Simulation summary

| formula | space group | case | method | remark | result |
|---|---|---|---|---|---|
| C4Si2Ta3Ti3 | P-3m1 | neutral interstitial C, simulation box of 48 atoms | DFT (PBEsol) | - | electronic density of states near the Fermi level (within about 0.4 eV) 0.320 states/eV per atom |
| 211 MAX phase AlCNb2 | - | Mg substitutional on Al, 12.5% Mg-doped | DFT (PBEsol) | - | electronic density of states near the Fermi level (within about 0.4 eV) 0.378 states/eV per atom |
| MoAlB4 | Immm | S substituting for B, 1 in 16 | DFT (PBEsol) | doubtful: this method may have relaxed the cell to another structure than the given one | electronic density of states near the Fermi level (within about 0.4 eV) 0.303 states/eV per atom |
| tantalum niobium carbide (Ta5Nb2C7) | R-3m | B substitutional on C (site 2 of 4), 14.3% B-doped | r²SCAN+SOC | - | electronic density of states near the Fermi level (within about 0.4 eV) 0.314 states/eV per atom |
| calcium platinum copper silicide (Ca2Pt4CuSi3) | P-4m2 | - | HISS | - | electronic density of states near the Fermi level (within about 0.4 eV) 0.410 states/eV per atom |
| tantalum palladium sulfide (Ta2PdS6) | C2/m | Ge substitutional on S (site 3 of 3), substituted fraction x = 1/18 | HSE06+D3(BJ) | - | electronic density of states near the Fermi level (within about 0.4 eV) 0.188 states/eV per atom |
| Ti-In compound Ti5In3 | Cmmm | - | r²SCAN-L | - | electronic density of states near the Fermi level (within about 0.4 eV) 1.215 states/eV per atom |
| Fe-Co-Ga compound FeCo3Ga4 | P4/mmm | Hg substitutional on Ga (next to 4 Co and 4 Fe), substituted fraction x = 1/16 | DFT (PBEsol) | - | electronic density of states near the Fermi level (within about 0.4 eV) 0.693 states/eV per atom; spin polarisation of the electronic states near the Fermi level -24.20 %; M_tot per cell 6.916 Bohr magnetons; largest atomic spin magnetic moment 1.885 Bohr magnetons |